ordered Cd<sub>0.625</sub>Zn<sub>0.375</sub>Se<sub>0.25</sub>Te<sub>0.75</sub> [R3m], neutral native selenium interstitial (Se<sub>i</sub>), vs. pure elements, 48 atoms/cell by DFT (PBEsol) => defect formation enthalpy ΔH<sub>f</sub> 0.68 eV
ordered W<sub>0.5</sub>Mo<sub>0.5</sub>CuAl<sub>4</sub> [P312], neutral interstitial boron atom (B<sub>i</sub>), vs. pure elements, 36 atoms/cell by DFT (PBEsol) => defect formation enthalpy ΔH<sub>f</sub> 0.38 eV
NbVAl<sub>6</sub> [P4/mmm], neutral aluminum vacancy defect (Va<sub>Al</sub>) (next to 8 Al and 4 V), vs. pure elements, 32 atoms/cell by hybrid DFT (HSE06) (remark: doubtful: it includes the strain energy of another functional's geometry) => defect formation enthalpy ΔH<sub>f</sub> 2.75 eV
Sr<sub>3</sub>Cu<sub>2</sub>Sn<sub>7</sub> [P2/m], neutral strontium vacancy defect (Vac<sub>Sr</sub>) (next to 4 Cu and 10 Sn), vs. pure elements, 24 atoms/cell by PET-MAD-S 1.6 (machine-learned potential) => defect formation enthalpy ΔH<sub>f</sub> 3.01 eV
KCu3Se2 [C2/m], neutral Se vacancy (4-fold site), 36-atom cell, from the pure elements by hybrid DFT (HSE06) (remark: doubtful: it includes the strain energy of another functional's geometry) => defect formation enthalpy ΔH<sub>f</sub> 2.38 eV
Pt<sub>7</sub>ZnSi<sub>2</sub> [I4/mmm], neutral native silicon interstitial (Si<sub>i</sub>), vs. pure elements, 30 atoms/cell by optB88-vdW (remark: doubtful: it includes the strain energy of another functional's geometry) => defect formation enthalpy ΔH<sub>f</sub> 1.36 eV
La<sub>3</sub>RhIn<sub>3</sub>Sn<sub>2</sub> [P31m], neutral tin vacancy defect (Vac<sub>Sn</sub>), vs. pure elements, 27 atoms/cell by GAM (remark: doubtful: it includes the strain energy of another functional's geometry) => defect formation enthalpy ΔH<sub>f</sub> 1.55 eV
BaCuN [P-1], neutral nitrogen vacancy defect (Vac<sub>N</sub>) (site 2 of 2), vs. pure elements, 36 atoms/cell by hybrid DFT (HSE06) => defect formation enthalpy ΔH<sub>f</sub> 1.78 eV
ordered Mg<sub>0.375</sub>Cd<sub>0.375</sub>Zn<sub>0.25</sub>O [C2/m], neutral oxygen vacancy defect (Vac<sub>O</sub>) (site 3 of 4), vs. pure elements, 32 atoms/cell by DFT-LDA (remark: doubtful: it includes the strain energy of another functional's geometry) => defect formation enthalpy ΔH<sub>f</sub> 3.93 eV
Na<sub>4</sub>TcO<sub>5</sub> [I4], neutral oxygen vacancy defect (Vac<sub>O</sub>) (5-fold site), vs. pure elements, 30 atoms/cell by hybrid DFT (HSE06) (remark: doubtful: it includes the strain energy of another functional's geometry) => defect formation enthalpy ΔH<sub>f</sub> 3.13 eV
lithium aluminum selenide [Pna2<sub>1</sub>], neutral selenium vacancy defect (Vac<sub>Se</sub>) (site 1 of 2), vs. pure elements, 32 atoms/cell by DFT-LDA (remark: doubtful: it includes the strain energy of another functional's geometry) => defect formation enthalpy ΔH<sub>f</sub> 3.48 eV
La<sub>4</sub>SnSbSe<sub>2</sub> [P2/m], neutral antisite antimony on the selenium sublattice (Sb<sub>Se</sub>) (site 2 of 2), vs. pure elements, 32 atoms/cell by DFT (r2SCAN) (remark: doubtful) => defect formation enthalpy ΔH<sub>f</sub> 1.60 eV
SrLa3Al8 [Cm], neutral La-on-Al antisite (site 1 of 4), 36-atom cell, from the pure elements by DFT (PBEsol) => defect formation enthalpy ΔH<sub>f</sub> 1.74 eV
Nb<sub>4</sub>NiAs [P4/mcc], neutral antisite arsenic on the nickel sublattice (As<sub>Ni</sub>), vs. pure elements, 24 atoms/cell by DFT (PBEsol) => defect formation enthalpy ΔH<sub>f</sub> -1.19 eV
In<sub>2</sub>Al<sub>5</sub>Sb<sub>7</sub> [I-4m2], neutral aluminum vacancy defect (Vac<sub>Al</sub>) (site 3 of 3), vs. pure elements, 28 atoms/cell by PBEsol+D3(BJ) (remark: doubtful: it includes the strain energy of another functional's geometry) => defect formation enthalpy ΔH<sub>f</sub> 2.44 eV
VW<sub>2</sub>CN<sub>2</sub> [P3m1], neutral carbon vacancy defect (Va<sub>C</sub>), vs. pure elements, 24 atoms/cell by rSCAN (remark: doubtful: it includes the strain energy of another functional's geometry) => defect formation enthalpy ΔH<sub>f</sub> 2.35 eV
CuSbS2 [P-1], neutral Sb vacancy, 32-atom cell, from the pure elements by DFT (PBEsol) => defect formation enthalpy ΔH<sub>f</sub> 1.46 eV
Mg<sub>2</sub>ScZn [F-43m], neutral antisite scandium on the magnesium sublattice (Sc<sub>Mg</sub>) (next to 4 Mg and 4 Zn), vs. pure elements, 32 atoms/cell by DFT (PBEsol) => defect formation enthalpy ΔH<sub>f</sub> -0.08 eV
TaNb<sub>12</sub>Sb<sub>3</sub> [Pmmm], neutral niobium vacancy defect (Vac<sub>Nb</sub>) (site 1 of 5), vs. pure elements, 32 atoms/cell by r²SCAN+SOC (remark: doubtful: it includes the strain energy of another functional's geometry) => defect formation enthalpy ΔH<sub>f</sub> 3.62 eV
La<sub>6</sub>Sb<sub>2</sub>AsTe<sub>3</sub> [P-1], neutral antisite arsenic on the antimony sublattice (As<sub>Sb</sub>), vs. pure elements, 36 atoms/cell by hybrid DFT (HSE06) (remark: doubtful: it includes the strain energy of another functional's geometry) => defect formation enthalpy ΔH<sub>f</sub> -0.59 eV
LaYInGa [P4mm], neutral antisite lanthanum on the yttrium sublattice (La<sub>Y</sub>), vs. pure elements, 32 atoms/cell by r²SCAN+D3(BJ)-ATM+SOC (remark: doubtful: it includes the strain energy of another functional's geometry) => defect formation enthalpy ΔH<sub>f</sub> 0.19 eV
YAlSi [P31m], neutral interstitial boron atom (B<sub>i</sub>), vs. pure elements, 27 atoms/cell by hybrid DFT (HSE06) (remark: doubtful: it includes the strain energy of another functional's geometry) => defect formation enthalpy ΔH<sub>f</sub> 0.52 eV
CaGeN [P4/nmm], neutral antisite germanium on the calcium sublattice (Ge<sub>Ca</sub>), vs. pure elements, 24 atoms/cell by PET-OMAD-S (machine-learned potential) => defect formation enthalpy ΔH<sub>f</sub> 3.78 eV
Y<sub>3</sub>Sc<sub>2</sub>AlN<sub>6</sub> [C2/m], neutral antisite scandium on the yttrium sublattice (Sc<sub>Y</sub>) (site 2 of 2), vs. pure elements, 36 atoms/cell by r²SCAN+D3(BJ)-ATM => defect formation enthalpy ΔH<sub>f</sub> -0.54 eV